La3Pd13B2 in P6/mmm by r2SCAN -> σ_abs/V for a small spherical nanoparticle in water at λ = 400–700 nm 16 μm²/μm³, σ_abs/V for a small spherical nanoparticle in water at λ = 700–1350 nm 5.0 μm²/μm³